Formula  Space group  System  Method  Remark  Result
polar orthorhombic (Pca21) Hf₀.₇₅Zr₀.₂₅O₂ with Gd on 6.25% of the cation sites and compensating vacancies on 1.56% of the O sites  -  zero pressure, one Hf₂₃Zr₇Gd₂O₆₃ SQS  r2SCAN+rVV10  -  CN_eff(O) 3.4; average bond distance of O to its bonded neighbors 2.137 Å
3C-CSi  -  hydrogen in an interstitial position complexed with oxygen substituting for carbon (Hᵢ–O_C), 3C polytype, charge +1, C2v symmetry, atom: the defect's O, with 2 Si and 1 H as neighbours  r2SCAN  -  Einstein frequency along the stiffest axis (all other atoms fixed) 728 cm-1; Einstein-oscillator wavenumber ν̃_E for one atom vibrating along its second-stiffest axis in an otherwise rigid lattice 487 cm-1; Einstein wavenumber along the softest principal axis (all other atoms fixed) 325 cm-1
Zn₀.₆₇Mg₀.₃₃O (wurtzite), In content 4.17% of cation sites, compensating cation vacancies 2.08% of cation sites  -  zero pressure, one Zn₂₉Mg₁₆In₂O₄₈ SQS  LDA  not checked against measurements  static dielectric constant perpendicular to c at fixed strain 7.69; static dielectric constant along c at fixed strain 9.75
aqueous reaction H3PO4 + Zn(OH)(TeH)(H2O)2 → Zn(OH)(OP(O)(OH)2)(H2O)2 + TeH2  -  1 M undissociated species in pure water, implicit solvent only  PBE0-D3(BJ)/SMD//B3LYP-D4  checked against only a few measurements  ΔG_rxn at 25 °C 2.4 kJ mol⁻¹
AuAl2  Fm-3m  Co on Al's site  PBEsol on r2SCAN geometries  not checked against measurements  defect formation energy of dissolved Co, chemical potentials fixed by bulk Co and bulk Al 1.82 eV
crystalline germanium (Fd-3m) with 6.8×10²⁰ cm⁻³ of magnesium impurities occupying 1.56% of the lattice sites  -  periodically repeated neutral dopants, lattice constants fixed at the undoped r2SCAN values, no SOC, L-point conduction band edge  TASK on r2SCAN geometries  not checked against measurements  change in VBM energy due to doping, with the host atom cores as reference 0.222 eV; retained spectral weight at the valence band maximum (VBM) 85 %; magnesium character of the valence band edge 1.1 %; CBM shift upon doping, with host-core alignment 0.087 eV; retained spectral weight at the conduction band minimum (CBM) 91 %; percentage contribution of magnesium to the conduction band minimum (CBM) 0.1 %
CHC(O)CCO on the (100) surface of iridium  -  -  RPBE//rev-vdW-DF2  the same calculation in rev-vdW-DF2 missed its lab check  formation energy referenced to gas-phase CH₄, H₂O and H₂ 6.41 eV
Si on C's site near the interface of nitrided SiO2 on the polar faces of 4H-SiC  -  0.7 Å into the 4H-SiC from interface 1, the Si face, (0001), of 4H-SiC against nitrided SiO2, at a site bonded to 4 Si  TASK  one site in one model; one charge is only metastable; includes a wider rearrangement of the stack; the same calculation in HSE06 missed its lab check  ε(+2/+1) − E_VBM, 4H-SiC -0.47 eV
SiClF* → SiCl* + F* on the Mo/Si-terminated (110) surface of tetragonal MoSi₂  -  -  r2SCAN+rVV10//rev-vdW-DF2  not checked against measurements  reaction energy relative to isolated adsorbed species, without coadsorbate interactions 0.41 eV
amorphous indium-gallium oxide (1:5 In:Ga)  -  O atom (bonded to 1 In and 2 Ga; 3.74 Å from the defect) at an O vacancy (charge +2; the missing O was bonded to 1 In and 2 Ga; nearest metals Ga at 2.1 Å, In at 2.3 Å, Ga at 3.1 Å, Ga at 3.5 Å and In at 3.6 Å)  LAK on r2SCAN geometries  such values missed their lab check; a learned potential made the glass  C_Q(¹⁷O) 3.71 MHz
O_i point defect near the interface of a-HfO₂ on a-InGaZnO₄  -  0.8 Å into the amorphous InGaZnO4 from interface 2, bonded to 1 Hf + 1 In + 1 O at charge +1, bonded to 1 Ga + 2 Hf at charge -2  TASK  one site in one model; a metastable level in HSE06; includes a wider rearrangement of the stack; the defect moves or rebonds away from this site; not converged with the cell's size; its depth differs with its charge; the same calculation in HSE06 missed its lab check  thermodynamic charge-state transition energy (-1/-2) measured from the valence band top of amorphous InGaZnO₄ 1.10 eV
amorphous indium-zinc oxide (1:3 In:Zn)  -  Zn atom (bonded to 5 O at 1.93 to 2.41 Å), no defects, quench #6  LAK on r2SCAN geometries  such values missed their lab check; a learned potential made the glass  ⁶⁷Zn C_Q -25.8 MHz
cubic MgSe₄Zn₃  P4̄3m  chromium in an interstitial position (Crᵢ), ordered alloy  DD-RSH-CAM  a lower state may be missing; a further charge may be stable; this method missed its lab check  most positive stable charge state 2 e; lowest charge state that is stable 0.00 e
gas-phase reaction Hf(N(CH3)2)4 + C6H5OH → Hf(OC6H5)(N(CH3)2)3 + HN(CH3)2  -  second reactant: a molecular model of a phenolic hydroxyl; surface modeled: an oxidised carbon mask, or a resist  ωB97X-D3(BJ)  -  new Hf–O bond length in the first product 2.00 Å; Mayer bond order of the first product's new hafnium–oxygen bond 0.91; Hf Hirshfeld charge (first product) 0.73 e; length of the newly formed H–N bond in the second product 1.01 Å; Mayer bond order of the second product's new hydrogen–nitrogen bond 0.98
Janus monolayer SnGeSe₂ of SnS type with Ge–Se in the top sublayer and Sn–Se in the bottom sublayer  -  optimized from a polar starting geometry  r2SCAN+rVV10  not checked against measurements  length of the shortest Sn–Se bond at the 5-coordinated Sn site 2.70 Å; longest Sn–Se bond length (5-fold coordinated Sn) 3.36 Å; length of the shortest Ge–Se bond at the 5-coordinated Ge site 2.52 Å; longest Ge–Se bond length (5-fold coordinated Ge) 3.51 Å
fluorinated α-Al₂O₃(0001) slab with a terminal F density of 5.1 nm⁻² and a bridging F density of 5.1 nm⁻²  -  etch step *AlF2 + *O + HF(g) + HF(g) → *AlF2-F + *O-H + HF(g) (HF splitting its H-F bond over AlF2 and O, with a second HF as the proton's relay), supercell cross-section 1.37 nm²  r2SCAN+rVV10  other bonds change too; the product isn't quite the equation's  ZPE contribution to the overall reaction energy (reactants and products both separated) 0.12 eV
reaction Al(CH3)3* → Al(CH3)2* + CH3* on Al-terminated RuAl(100) precovered with 2.5 Me-amd per nm²  -  1.61 nm² cell, Me-amd: N,N'-dimethylacetamidinate  optB88-vdW//rev-vdW-DF2  the same calculation in rev-vdW-DF2 missed its lab check on clean surfaces' barriers; the layer rearranges into a higher form than its reference, and a lower one may exist; any barrier to entering the layer is left out  apparent activation energy relative to the gas-phase reactant -0.18 eV
diamond-cubic Ge  -  cobalt substitutional (CoGe), charge state q = 0, spin S = 1/2, defect density 1×10²⁰ cm⁻³, relaxation time approximation at 300 K  PBEsol (partly with r2SCAN force constants) + T-matrix and Boltzmann transport  the same calculation in r2SCAN missed its lab check; leaves out scattering by the defect's spin or reorientation; from a small supercell, whose images affect the defect strongly; the host's gap nearly or wholly closes in this functional; sensitive to a small gap between the defect's levels  upper cutoff frequency for 50% of the cumulative phonon thermal conductivity 0.99 THz; phonon mean free path Λ corresponding to a normalized cumulative thermal conductivity of 50% 570 nm
α-cristobalite SiO₂(101) surface with 4.9 single silanols/nm²  -  etch step (*O)2HfF2 + HF(g) + H2O(g) → (*O)HfF3 + *OH + H2O(g) (HF breaking the Hf-O back bond, with H2O as the proton's relay; once the site has reacted with 1 HF; Hf in place of the reacting Si atom; the site also has a dative bond to *OH), supercell cross-section 1.63 nm²  HSE06-D3(BJ)//r2SCAN+rVV10  the path runs on past a lower adduct  calculated HOMO–LUMO gap of the thin slab after the step (including surface states, any gaseous product removed) 7.55 eV; highest occupied orbital energy ε_HOMO of the slab relative to E_vac (post-step, any volatile product removed) -9.19 eV; lowest unoccupied energy level of the slab relative to vacuum after the reaction step and removal of any gaseous product -1.64 eV
gaseous Co((CH3)3CNH)(tmeda)Cl  -  tmeda: tetramethylethylenediamine  ωB97X-D3(BJ)  -  net dipole moment 6.97 D
HCOOH* → CHOH* + O* on Ru(0001) with 1.3 2,4-dimethylpentadienyl ligands per nm² preadsorbed  -  1.59 nm² cell, dmpd: 2,4-dimethylpentadienyl  RPBE//rev-vdW-DF2  not checked against measurements; an adsorbed state may be short-lived  reaction energy relative to isolated adsorbed species, without coadsorbate interactions 0.01 eV
trigonal NNb₂  P3̄1m  cadmium in an interstitial position (Cdᵢ)  PBEsol on r2SCAN geometries  not checked against measurements  solution energy of Cd relative to bulk Cd 7.42 eV
aqueous-phase silicon–nitrogen bond hydrolysis assisted by NH₃ in silicon nitride modeled as the Si(OH)₃-NHSi(OH)₃ cluster  -  with 3 extra explicit water molecules and 1 M etchant, via an associative route  ωB97M-V/SMD//B3LYP-D4  this method missed its lab check; the change with temperature is unreliable; ωB97M-V's Si-N barriers are far below those from measured etch rates  ΔG‡(80 °C, largest rise from reactants or any earlier minimum) 73.0 kJ mol⁻¹; decadic logarithm of the Eyring–Polanyi rate per bond in s⁻¹ at 80 °C with etchant at 1 mol dm⁻³ 2.1
amorphous In-Zn oxide (In:Zn = 1:5)  -  Zn atom (bonded to 4 O; 3.59 Å from the defect) at an O vacancy (charge 0; the missing O was bonded to 2 In and 2 Zn; nearest metals In at 1.2 Å, Zn at 2.0 Å, In at 2.5 Å, Zn at 2.7 Å and Zn at 3.6 Å)  HSE06 on r2SCAN geometries  such values missed their lab check; a learned potential made the glass  ⁶⁷Zn C_Q -18.3 MHz